1. YReB₄(110) surface (No. 55): r2SCAN+rVV10 γ_surf 2.9 J/m2
2. Li3Ga7 (R-3m), (0001) surface: r²SCAN γ_surf 0.5 J/m2
3. Co2Ni13 (P-1), (2-10) surface: r²SCAN γ_surf 2.2 J/m2
4. UCoGa₅(100) surface (No. 123): r²SCAN γ_surf 1.5 J/m2
5. Y₂Ir₂Ga(101) surface (No. 15): r²SCAN γ_surf 1.3 J/m2
6. La3Ni2Ga2 (Pbcm), (210) surface, no spin: r²SCAN γ_surf 1.0 J/m2
7. CdGaSbS(011̄8) surface (No. 160): r²SCAN γ_surf 0.5 J/m2
8. SrGa₂Sb₂(101̄1) surface (No. 166): r²SCAN γ_surf 0.6 J/m2
9. MgHfO₃ (magnesium hafnate) (No. 161), (101̄4) face: r2SCAN+rVV10 (remark: may be polar) γ_surf 2.1 J/m2
10. ZrPt₂Cu(001) surface (No. 59): r²SCAN γ_surf 1.5 J/m2
11. Ag₈In₇RhTe₈Se₈(221̄) surface (No. 5): r2SCAN+rVV10 γ_surf 0.4 J/m2
12. Zr₂Mn₃Ir(011̄5) surface (No. 166): r²SCAN γ_surf 2.1 J/m2
13. CsAuTe₂Se(001) surface (No. 15): r2SCAN+rVV10 γ_surf 0.2 J/m2
14. Mg5NbRh6 (P-3m1), (0001) surface: r²SCAN γ_surf 1.9 J/m2
15. In₂SbSe(111) surface (No. 123): GGA-PBEsol γ_surf 0.4 J/m2
16. Y₂Cu₂Cd(110) surface (No. 127): r²SCAN γ_surf 1.3 J/m2
17. Ba₂NbO(PO₄)₂F(101) surface (No. 1): r²SCAN γ_surf 0.5 J/m2
18. NiAs-type vanadium phosphide(101̄0) surface: GGA-PBEsol γ_surf 1.9 J/m2
19. Pr2GeAs (Cmcm), (131) surface: r²SCAN γ_surf 0.9 J/m2
20. TbLu (P-6m2), (10-12) surface: r²SCAN γ_surf 1.1 J/m2
21. MgZr₃N(011) surface (No. 63): r²SCAN γ_surf 1.7 J/m2
22. Ba₃Sr₄O₇(011) surface (No. 71): r2SCAN+rVV10 γ_surf 0.8 J/m2
23. VTe₂I₂(111̄) surface (No. 12): r2SCAN+D4 γ_surf 0.1 J/m2
24. Pt6Si5 (P21/m), (20-1) surface: r²SCAN γ_surf 1.7 J/m2
25. Cd₂ZnO₃(132) surface (No. 44): r²SCAN γ_surf 0.9 J/m2
26. HfZn2Al (P4/mmm), (113) surface: r²SCAN γ_surf 2.0 J/m2
27. Hf₆Zr₃O(021) surface (No. 36): r²SCAN γ_surf 2.0 J/m2
28. TiTa₄Nb₄(101) surface (No. 139): r2SCAN+rVV10 γ_surf 2.8 J/m2
29. Zr5SnSb3 (P63/mcm), (10-11) surface: r²SCAN γ_surf 1.2 J/m2
30. ordered Cd₀.₇₅Zn₀.₂₅Te(310) surface (No. 215): r2SCAN+rVV10 (remark: perhaps lowered by a distortion) γ_surf 0.5 J/m2
31. Cu₂BeSnTe₄(111) surface (No. 121): r2SCAN+rVV10 γ_surf 0.5 J/m2
32. LaAg₂Cd(211) surface (No. 225): r²SCAN γ_surf 0.9 J/m2